{"formula": "initially bare Ru(10-10), after adsorbing 6.5 S per nm²", "case": "0.92 nm² cell", "xc": "r2SCAN+rVV10", "remark": "from a provisional projection; r2SCAN+rVV10's magnetism here may be an artefact", "arithmetic mean of the S-Ru ICOHP over added S atoms bonded to 3 Ru [eV]": -3.19, "average covalent bond order ICOBI between S and Ru for newly added S bonded to 3 Ru": 0.55}
{"formula": "regular O atom near the interface of SiO2 on Si0.5Ge0.5(001) strained to Si", "case": "0.5 Å into the amorphous SiO2 from interface 2, total charge +1, reaction: H in a bond of the channel → H on the interface's O", "xc": "DFT-r2SCAN", "remark": "one path at one site in one model; more than one step, with one saddle converged; only H's modes are counted; not checked against measurements", "zero-point energy contribution to the forward reaction barrier for hydrogen (¹H) [eV]": -0.094, "ZPE correction to the forward barrier (D) [eV]": -0.066, "ΔE_ZPE,rev (H) [eV]": -0.195, "ZPVE correction to the reverse reaction barrier with D [eV]": -0.138, "ZPE(final state) − ZPE(initial state), H isotope [eV]": 0.102, "ZPE correction to ΔE_rxn with D in place of H [eV]": 0.072}
{"formula": "Ta4N5", "sg": "I4/m", "case": "Ti solute, rich limits set by the pure elements or spontaneous vacancies, ignoring other compounds", "xc": "DFT-r2SCAN", "remark": "not checked against measurements", "equilibrium activation energy for diffusion by the interstitial mechanism, relative to its most stable site (Ta-rich limit) [eV]": 5.59, "equilibrium activation energy for diffusion by the interstitial mechanism, relative to its most stable site (N-rich limit) [eV]": 7.55}
{"formula": "amorphous oxide of Ga and Zn in the atomic ratio 1:1", "case": "Ga atom (bonded to 4 O; 3.07 Å from the defect) at interstitial H (charge -1; as H on metal; nearest metals Zn at 1.6 Å, Zn at 1.8 Å, Ga at 3.1 Å, Ga at 3.1 Å and Zn at 3.3 Å)", "xc": "DFT-r2SCAN", "remark": "not checked against measurements; a learned potential made the glass; usually not the lowest form at this charge; without the cell's charged background, about 0.2 eV higher per unit of positive charge; with the core hole its sign may differ", "initial-state Ga 1s core-level shift (CLS) from the mean Ga binding energy in the defect-free film [eV]": 0.14, "initial-state ΔBE(Ga 1s) vs. the same atom without the defect [eV]": 0.01}
{"formula": "bilayer of α-In2Se3-type In2Te3 (fourfold side up) on α-In2Se3-type In2Te3 (fourfold side down) in AbBcA BcAaB stacking", "case": "sites lettered from the bottom, anions in capitals", "xc": "optB86b-vdW", "remark": "not checked against measurements; a layer's own planes slip at some shifts, so it may keep its form only by symmetry", "vacuum-aligned VBM (upper-side vacuum) [eV]": -4.676, "conduction band edge E_c relative to the vacuum level on the upper side [eV]": -4.323}
{"formula": "ZnTe", "case": "Al substitutional on Zn, charge +1, no free-carrier scattering, 1e20 defects/cm³", "xc": "PBEsol (partly with r2SCAN force constants) + T-matrix and Boltzmann transport", "remark": "the same calculation in r2SCAN missed its lab check on dopants that give free carriers", "LTC at 300 K with the defect modelled solely by its mass difference ΔM [W/(m K)]": 20.6}
{"formula": "ligand substitution [Ru(C2H7NO)(H2O)4]²⁺ + C2H7NO ⇄ [Ru(C2H7NO)2(H2O)2]²⁺ + 2 H2O in aqueous medium", "case": "ligand, in any protonation state: ethanolamine", "xc": "PBE0-D3(BJ)/SMD//B3LYP-D4 with 12 explicit outer waters", "remark": "the same calculation in ωB97M-V/SMD missed its lab check; the method's mean absolute error on like measurements is 3.3 log units", "common logarithm of the equilibrium binding constant at 25 °C": 10.4}
{"formula": "vdW bilayer of In2S3 with α-In2Se3-type layers stacked AcBbA BcCaB and their four-coordinate sides in contact", "case": "under a vertical pressure of 8 GPa, sites lettered from the bottom, anions in capitals", "xc": "optB86b-vdW", "remark": "not checked against measurements; a layer's own planes slip at some shifts, so it may keep its form only by symmetry", "vacuum-aligned VBM (upper-side vacuum) [eV]": -7.215, "conduction band edge E_c relative to the vacuum level on the upper side [eV]": -6.223}
{"formula": "GaN", "case": "Mg substitutional on Ga adjacent to an As substitutional on N, charge 0, spin 1/2, about C3v symmetry, nucleus: Ga with 4 N at 1.93 to 2.00 Å, 4.88 Å from the atom with the most spin, mean of 3 alike", "xc": "DFT-HSE06", "remark": "the isotropic part lacks core polarization", "⁶⁹Ga isotropic hyperfine coupling [MHz]": -3.15, "⁶⁹Ga anisotropic hyperfine parameter b (A∥ = a + 2b) [MHz]": 2.75}
{"formula": "reaction Ir(C2H4)2(Cp)* → Ir(C2H4)2* + (Cp)* on Ir(211) precovered with 7.7 NH per nm²", "case": "1.82 nm² cell", "xc": "r2SCAN+rVV10//rev-vdW-DF2", "remark": "the same calculation in rev-vdW-DF2 missed its lab check on clean surfaces' barriers", "E_TS − E(gas-phase reactant) [eV]": -1.59, "transition-state destabilisation relative to the clean surface, both energies referenced to the gas (positive = less stable) [eV]": 4.03}
{"formula": "bare MgO(100)", "case": "one impact of a neutral 50 eV Ar atom, incident along the normal, aimed at a point 0.1 Å from the highest atom, which is O, on a line that passes 0.09 Å from O at the top and 0.10 Å from Mg 2.1 Å below the top, slab at 0 K, at the moment of the greatest force on the projectile", "xc": "r2SCAN+rVV10 on r2SCAN geometries", "remark": "not checked against measurements; one trajectory, not a mean", "potential energy with respect to the substrate at rest and the projectile at infinite separation [eV]": 17.60}
{"formula": "unmodified copper (110)", "case": "ordered monolayer of the thiol C10H5F17S (R-SH → RS* + ½ H2, R = 1H,1H,2H,2H-perfluorodecyl), 3.72 molecules per nm², 2 per cell", "xc": "r2SCAN+rVV10 on rev-vdW-DF2 geometries", "remark": "not checked against measurements", "bare-surface work function Φ_0 [eV]": 4.56}
{"formula": "lone Na adatom on pristine Ge(100) (asymmetric dimers, p(2×2) periodicity)", "xc": "transition-state theory on rev-vdW-DF2 with r2SCAN+rVV10's prefactor", "remark": "the same calculation in r2SCAN+rVV10 missed its lab check on barriers; it lies within the top layers, so is no ordinary adatom", "single-path hopping rate in the second most favorable direction at 25 °C [s⁻¹]": 1.5e+08, "single-path hopping rate in the second most favorable direction at 100 °C [s⁻¹]": 9.4e+08, "single-path hopping rate in the second most favorable direction at 250 °C [s⁻¹]": 7.6e+09, "single-path hopping rate in the second most favorable direction at 400 °C [s⁻¹]": 2.4e+10}
{"formula": "x = 1.75 composition of a-SiOₓ modeled by Si40O70", "case": "one NH3 molecule, at one cell's bottleneck, in a ring of 8 Si and 8 O atoms, centred 2.12 Å from the nearest atom of the undisturbed glass, closest contact H to O 2.26 Å", "xc": "rev-vdW-DF2 on r2SCAN+rVV10 geometries", "remark": "not checked against measurements; the glass is a bond-switching model", "permeation energy barrier ΔE_perm (top of the easiest pathway through the glass, with the free gas as zero) [eV]": 0.75, "activation energy for diffusion, from the most stable site to the top of the easiest path through the glass [eV]": 1.42}
{"formula": "hafnon (HfSiO4)", "case": "Zn substitutional on Hf, net spin 2 μB at charge +2 and 1 μB at charge +1", "xc": "HISS + one-dimensional multiphonon theory with HSE06 coupling", "remark": "the same atoms are lower as another defect; such values missed their lab check badly, and real capture can be far faster", "σ_p(T = 300 K) for direct multiphonon capture of a hole at a defect of charge +1 [cm²]": 4e-20}
{"formula": "short-circuited Mo(110)/Hf0.5Zr0.5O2(001)/Mo(110) capacitor with a polar Pca2_1 film", "case": "8 cation planes thick, ordered alloy, bcc Mo strained to fit the film, single domain, polarization counted from cubic fluorite, with In in place of all the outermost cations and 1/2 O removed for each outermost cation at its top interface, polarized away from the top interface", "xc": "PBEsol on r2SCAN+rVV10 geometries", "remark": "not checked against measurements; an interface reacted", "normal component of the electric field within the film (negative if directed against the polarisation) [MV/cm]": -10.0}
{"formula": "β-Ga2O3, clean (010) surface", "case": "ordered monolayer of the carboxylic acid C19H38O2 (R-COOH → RCOO* + H*, R = octadecyl, H* on a surface anion)", "xc": "r2SCAN+rVV10 on rev-vdW-DF2 geometries", "remark": "this kind of calculation missed its lab check", "packing density with the lowest energy per molecule among 1.46, 2.91 and 4.37 [molecules/nm²]": 1.46}
{"formula": "gaseous PtF(acac)", "case": "name: (acetylacetonato)fluoroplatinum", "xc": "binary-encounter-Bethe (BEB) theory on G0W0 levels//ωB97X-D3(BJ)", "remark": "not checked against measurements", "electron-impact TICS at 70 eV [Å²]": 23.4, "electron-impact TICS at 100 eV [Å²]": 23.3, "electron-impact TICS at 200 eV [Å²]": 19.3, "electron-impact TICS at 500 eV [Å²]": 11.8, "electron-impact TICS at 1000 eV [Å²]": 7.24}
{"formula": "a Ga vacancy near the interface of SiO2 on the polar faces of GaN", "case": "3.3 Å into the GaN from interface 1, the Ga face, (0001), of GaN against SiO2, at a site bonded to 4 N, Fermi level at the VBM of GaN, against α-Ga", "xc": "DFT-HSE06", "remark": "one site in one model; the defect moves or rebonds away from this site; not converged with the cell's size; a hybrid's energy for a metal is a doubtful reference; not checked against measurements", "ΔE_f, charge state +4 [eV]": 5.20}
{"formula": "gas-phase ligand-exchange reaction VOCl3 + Al(C2H5)3 → VO(C2H5)Cl2 + Al(C2H5)2Cl", "xc": "ωB97X-D3(BJ)", "new V–C bond length in the first product [Å]": 1.98, "Mayer bond index for the V-C bond formed in the first product": 1.10, "first product's Hirshfeld charge on vanadium [e]": 0.46, "distance between the newly bonded Al and Cl atoms in the second product [Å]": 2.11, "second-product Mayer bond order for the newly created Al–Cl bond": 1.14, "Hirshfeld charge at the Al center of the second product [e]": 0.56}
{"formula": "N diffusion along the coincidence interface of Mo(110) with TiN(001)", "case": "matched at 12:10 surface cells, rotated by 26.2°, TiN strained by -1.9% and -4.1%", "xc": "RPBE", "remark": "the same calculation in r2SCAN missed its lab check; an idealized interface", "migration activation energy E_m of the N interstitial along [-111] [eV]": 1.50, "migration activation energy E_m of the N interstitial along [1-12] [eV]": 1.55}
{"formula": "amorphous In-Ga-Zn oxide (In:Ga:Zn = 2:3:1)", "case": "Ga atom (bonded to 4 O; 3.64 Å from the defect) at interstitial H (charge +1; as a hydroxyl; nearest metals Ga at 2.5 Å, Ga at 2.6 Å, Ga at 2.6 Å, Zn at 2.7 Å and In at 2.8 Å)", "xc": "HSE06 on r2SCAN geometries", "remark": "such values missed their lab check; a learned potential made the glass", "⁷¹Ga quadrupole coupling constant (C_Q) [MHz]": 16.0}
{"formula": "amorphous In-Ga-Zn-O (In:Ga:Zn = 1:4:1)", "case": "O atom (bonded to 1 In and 2 Ga at 1.83 to 2.09 Å), defect-free, quenched sample 5", "xc": "LAK on r2SCAN geometries", "remark": "such values missed their lab check; a learned potential made the glass", "nuclear quadrupole coupling constant C_Q of ¹⁷O [MHz]": 5.30}
{"formula": "C", "sg": "Fd-3m", "case": "Os on C's site, charge +1, spin 1/2, about D2d symmetry, nucleus: Os with 12 C at 1.83 to 2.59 Å, part of the defect and with the most spin", "xc": "DD-PBE0 on HSE06 geometries", "net spin within the atom's Voronoi cell [electrons]": 0.707}